Computed values

We ran RPBE//r2SCAN+rVV10 on the removal of one surface atom as RuI(g) on initially clean Ru(0001) after adsorption of 7.9 I atoms per nm² (A = 0.76 nm² per surface cell) (remark: not checked against measurements; an upper bound) and found that its minimum removal energy over the sites sampled, any ligands coming from the surface is 4.37 eV. When the Al_Si–V_C pair in 3C-silicon carbide (minimum-energy configuration at every charge state) is calculated with r2SCAN (remark: not checked against measurements), the lowest principal value of the defect elastic dipole, q = +1, Fermi energy at the valence-band maximum (expansion positive) is 0.5 eV, the intermediate principal value of the elastic dipole tensor (positive = expansive) for charge state +1, Fermi level at the VBM is 3.5 eV and the largest principal value of the elastic dipole tensor in charge state +1 with the Fermi level at the VBM (positive for lattice expansion) is 3.5 eV. When the reaction W-O + H2O → W-OH + H-O of one molecule with one W-O bond in WO3 (amorphous) (for one 2.06 Å W–O bond chosen for its low-energy transition state, attacked W coordinated by 6 O, leaving O by 2 W, W–O–W angle 105°) is calculated with rev-vdW-DF2 on r2SCAN+rVV10 geometries (remark: the same calculation in r2SCAN+rVV10 missed its lab check on reaction energies; a learned potential made the glass; other bonds change too; its cells are open ones, with large voids; the search is unsure in glasses with a metal; the molecule falls apart with no barrier; includes a lasting rearrangement of the glass), the ΔE_rxn (vs. free molecule + empty glass, negative = favourable) is -0.66 eV. When adsorbed cyclo[CH2CHCHCHCHCHCHCH] on η2-phase CuAl(001) with Al/Cu termination (lattice axes ordered b < c < a) is calculated with r2SCAN+rVV10//rev-vdW-DF2 (remark: the same calculation in rev-vdW-DF2 missed its lab check), the formation energy with CH4(g) and H2(g) as reference states is 9.13 eV. We ran rev-vdW-DF2 on a single B adatom on bare TiN(111), ending in Ti and found that its shortest adatom–Ti bond length at the global-minimum site is 2.14 Å, its vertical distance above the outermost atom of the clean surface, at the minimum-energy site is 1.36 Å, its Bader charge in the ground-state adsorption site is -1.21 e and its abs(μ_spin) on the adatom (Hirshfeld, lowest site) is 0.04 Bohr magnetons. We ran B3LYP-D4/C-PCM with no outer waters on the monocation [Hg(C2HO4)(H2O)5]⁺ in water solution (octahedral, singlet, ligand bound by 1 carboxyl O, protonated at carboxyl O; ligand, in any protonation state: oxalate) and found that its internuclear distance between the most positively charged H and the O bonded to it is 0.972 Å, its zero-point energy is 411.2 kJ/mol and its Hg coordination number is 6. We ran r2SCAN on Pt_i in GaAl3P4 (#215) (ordered phase of the alloy) and found that its Bader charge of the Pt atom in charge state +2 is -1.03 e, its Bader charge of the Pt atom in charge state +1 is -0.77 e and its Bader charge of the Pt atom in charge state 0 is -0.99 e. When the reaction Cu(P(CH3)3)(acac)* → Cu(P(CH3)3)* + acac* on Al-terminated θ-CuAl2(001) precovered with 2.7 CH3CH(CH2)CH3 per nm² (1.83 nm² cell, acac: acetylacetonate) is calculated with r2SCAN+rVV10//rev-vdW-DF2 (remark: the same calculation in rev-vdW-DF2 missed its lab check on clean surfaces' barriers; the layer rearranges into a higher form than its reference, and a lower one may exist; the search may have missed a lower arrangement of the layer; no saddle, as the path falls straight to the products), the E_max(proposed path) − E(gas-phase reactant) is -4.02 eV. We ran transition-state theory with Eckart tunneling on ωB97M-V//ωB97X-D3(BJ) on the formation of SiH2ClSiCl3 from SiHCl3 and SiHCl via gas-phase insertion (remark: this method missed its lab check on rates; may be far slower at low pressure) and found that its log10(k∞/cm³ molecule⁻¹ s⁻¹) at 100 °C is -17.0, its log10(k∞/cm³ molecule⁻¹ s⁻¹) at 200 °C is -16.5, its log10(k∞/cm³ molecule⁻¹ s⁻¹) at 300 °C is -16.1 and its log10(k∞/cm³ molecule⁻¹ s⁻¹) at 400 °C is -15.8. When the band of the symmetric Si-O stretch of OH bonded to Si (mixed with the Si-O stretch of OH bonded to Si; one mode per cell) on a-SiO2 surface at a coverage of 4.1 OH/nm² (A_cell = 1.5 nm²) is calculated with rev-vdW-DF2 (remark: one small patch, and a learned potential made the glass), the ⟨d⟩ of the stretching bonds is 1.634 Å. When Si3H8* → SiH3SiH2SiH2* + H* over Si-terminated NbSi2(10-12) in the presence of 3.9 N(CH3)2 per nm² (lateral cell area: 1.53 nm²) is calculated with harmonic transition-state theory on optB88-vdW//rev-vdW-DF2 (remark: the same calculation in rev-vdW-DF2 missed its lab check on clean surfaces' barriers; an adsorbed state may be short-lived; it may split as it lands; the surface itself rearranges; the layer rearranges into a higher form than its reference, and a lower one may exist), the base-10 logarithm of the forward reaction rate constant in s⁻¹ at 200 °C is 6.1, the base-10 logarithm of the forward reaction rate constant in s⁻¹ at 300 °C is 6.7 and the base-10 logarithm of the forward reaction rate constant in s⁻¹ at 400 °C is 7.1. When the reaction MoOBr* → MoBr* + O* on Si-terminated Mo3Si(110) precovered with 17.7 Si per nm² (1.35 nm² cell) is calculated with optB88-vdW//rev-vdW-DF2 (remark: this method puts whole depositions too far uphill; the surface itself rearranges; an adsorbed state may be short-lived; the search may have missed a lower arrangement of the layer), the surface reaction energy ΔE, each adsorbate in its own cell is -0.90 eV.